## OsBr4 (Cmmm), Fe substituting for Os, 1 in 6
r2SCAN+rVV10 results
a-axis lattice constant: 8.350 Å
cell parameter along the b axis: 8.872 Å
cell length c: 3.752 Å
average distance from the dopant site to its 6 nearest neighbors: 2.528 Å
relative change in volume per atom: 0.118 %

## Pd<sub>8</sub>Cu<sub>2</sub>In(100) surface (C2/m), 13.2 Å film
r2SCAN+SOC results
remark: doubtful: it includes the strain energy of another functional's geometry
surface energy σ: 1.76 J m-2

## NiAl<sub>5</sub> (P4/mmm)
EAM (force field) results
C<sub>44</sub>: 49.99 GPa
Poisson's ratio (Voigt–Reuss–Hill average): 0.340
longitudinal wave velocity of the polycrystalline aggregate: 6.269 km/s
v<sub>t</sub> (polycrystal): 3.089 km/s
elastic-constant Debye temperature T<sub>D</sub>: 421.6 K

## Sn<sub>2</sub>SSe<sub>3</sub> (P-1), 2D slab, 1 layer
r2SCAN+D3(BJ) results
ionisation energy: 6.43 eV

## YSc<sub>2</sub>Hf<sub>3</sub>CN<sub>5</sub> (Cm)
DFT-r2SCAN results
mass density: 9.072 g/cm^3
average nearest-neighbour interatomic distance: 2.248 Å
a-axis lattice constant: 5.623 Å
cell parameter along the b axis: 9.725 Å
cell length c: 5.657 Å
cell angle beta (conventional cell): 109.5 °

## Au<sub>5</sub>Ag<sub>2</sub>(001) surface (C2/c), 3.7 Å film
EAM (force field) results
surface energy σ: 1.24 J m-2

## Rb<sub>2</sub>TeBr<sub>4</sub>I<sub>2</sub>(101) surface (I4/m), 12.7 Å film
r2SCAN+rVV10 results
electron affinity (EA): 4.05 eV

## CdZn4S2Se3 (Imm2), (100) surface, 7.9 Å film
DFT-PBEsol results
ionisation energy: 5.77 eV

## Mn<sub>2</sub>CrGeN(100) surface (I4/mcm), 10.3 Å film
DFT-HSE06 results
remark: doubtful
E<sub>vac</sub> − E<sub>F</sub>: 3.34 eV

## Ta<sub>6</sub>RhPt<sub>5</sub> (Immm), neutral Pt-on-Ta antisite defect (next to 6 Pt, 2 Rh and 4 Ta), 36-atom cell, from the pure elements
PET-OMAD-S (machine-learned potential) results
energy of formation: 0.09 eV

## Y3PtIn3Sn2, (10-10) film, about 13 Å thick (on the ordered crystal's own axes)
DFT-r2SCAN results
computed bandgap: 0.00 eV

## ZrIrCu(100) surface (Cmcm), 6.3 Å film
HSE03 results
mean density of states in a window of roughly ±0.2 eV centred on E<sub>F</sub>: 0.510 states/eV per atom

## V<sub>3</sub>W<sub>6</sub>Cr<sub>2</sub>(110) surface (C2/m), 8.5 Å film
PET-OMat-S (machine-learned potential) results
surface energy σ: 3.19 J m-2

## Ag<sub>8</sub>Sn<sub>3</sub> (C2/m), substitutional Sb impurity at the Sn site (next to 11 Ag and 1 Sn), 1 in 9
DFT-r2SCAN results
ΔE<sub>sub</sub>: 0.12 eV

## Mg<sub>2</sub>Cd<sub>2</sub>HgTe<sub>5</sub> (C2), neutral missing Te atom (next to 1 Cd, 1 Hg and 2 Mg), 30-atom cell, from the pure elements
DFT (LDA) results
remark: doubtful: it includes the strain energy of another functional's geometry
energy of formation: 2.46 eV

## Sc3Rh2Ag (P4/mmm)
vdW-DF3-opt2 results
mean density of states in a window of roughly ±0.4 eV centred on E<sub>F</sub>: 0.650 states/eV per atom

## SrLa<sub>2</sub>SnO<sub>6</sub> (P2<sub>1</sub>/c), substitutional Nb impurity at the Sn site, 1 in 4
DFT-HSE06 results
ΔE<sub>sub</sub>: -3.12 eV

## Cs<sub>2</sub>Al<sub>2</sub>P<sub>2</sub>S(010) surface (C2/m), 9.9 Å film
r2SCAN+rVV10+SOC results
ionisation energy: 3.77 eV

## Mg<sub>2</sub>InSbN<sub>4</sub> (Pmn2<sub>1</sub>)
DFT-HSE06 results
computed largest gap near E<sub>F</sub>: 2.289 eV
computed E<sub>LUMO</sub> − E<sub>HOMO</sub>: 2.289 eV

## La2NiCuO6 (R-3), (11-20) surface, 8.2 Å film
DFT (LDA) results
mean density of states in a window of roughly ±0.2 eV centred on E<sub>F</sub>: 0.454 states/eV per atom

## Ba<sub>2</sub>TiFeO<sub>6</sub> (Fm-3m), substitutional vanadium impurity at the Ti site, 1 in 4
GAM results
remark: doubtful: it includes the strain energy of another functional's geometry
ΔE<sub>sub</sub>: 0.85 eV

## TaPd(110) surface (P4/mmm), 7.9 Å film
AM05 results
mean density of states in a window of roughly ±0.2 eV centred on E<sub>F</sub>: 1.190 states/eV per atom

## SbP (antimony phosphide) (P-1)
HSE06+D3(BJ) results
mean density of states in a window of roughly ±0.4 eV centred on E<sub>F</sub>: 0.163 states/eV per atom

## CuPbAsO<sub>4</sub>(001) surface (P-1), 15.0 Å film
WC results
electron affinity (EA): 4.73 eV

## AgIn<sub>3</sub>Sb<sub>2</sub>Te<sub>2</sub> (P-4m2), neutral missing Sb atom, 32-atom cell, from the pure elements
DFT-r2SCAN results
energy of formation: 2.63 eV

## Ba<sub>3</sub>RuCu<sub>2</sub>O<sub>9</sub> (P-3m1), neutral missing Cu atom, 30-atom cell, from the pure elements
DFT-PBEsol results
remark: doubtful
energy of formation: 2.79 eV

## Mg5ZrTa3 (Imm2)
SG4 results
ΔH<sub>f</sub>: 0.15 eV/atom

## Ag<sub>2</sub>CrBr<sub>6</sub> (R-3), 2D slab, 2 layers
r2SCAN+rVV10 results
mean density of states in a window of roughly ±0.2 eV centred on E<sub>F</sub>: 0.773 states/eV per atom
spin polarisation of the electronic states near the Fermi level: 56.08 %
largest local magnetic moment (spin contribution): 3.039 Bohr magnetons

## Ag<sub>8</sub>CuIn<sub>5</sub> (P3m1), substitutional Pt impurity at the Ag site (site 2 of 8), 12.5% Pt
DFT (LDA) results
mean density of states in a window of roughly ±0.4 eV centred on E<sub>F</sub>: 0.350 states/eV per atom

## TlSe-type InGaTe2 (I4/mcm), Fe substituting for Ga, 1 in 8
DFT-r2SCAN results
remark: doubtful: a reported test of magnetic order or of stability may not show what is said of it
average distance from the dopant site to its 4 nearest neighbors: 2.620 Å

## Ba<sub>2</sub>InGa<sub>7</sub> (P-4m2), neutral Ba-on-Ga antisite defect (site 2 of 5), 30-atom cell, from the pure elements
DFT-r2SCAN results
energy of formation: 1.62 eV

## Ba<sub>2</sub>SrIn<sub>2</sub>As<sub>2</sub>P<sub>2</sub> (Cm)
DFT-HSE06 results
cell volume per atom: 29.2 Å³ per atom